{"formula": "Cu₂GeRb₂S₄", "sg": "No. 21", "xc": "rev-vdW-DF2", "formation energy from the elements [eV per atom]": -0.70}